DFT results

Q: What does r²SCAN+U give for Y2Mo2O7 (I41/a)?
A: The heat capacity per unit mass at room temperature is 0.455 kJ/(kg K).